HSE06@PBE predicts that an atomically thin sheet of Al₂TeSe (remark: doubtful) has an IP of 5.70 eV.

DFT (PBE) predicts that the (101̄0) facet of SiC (P6₃/mmc) (5.0 Å thin film) has an IP of 5.78 eV. Measurements on SiC (cubic, F-43m) find an ionisation energy of 7 eV (photoemission threshold).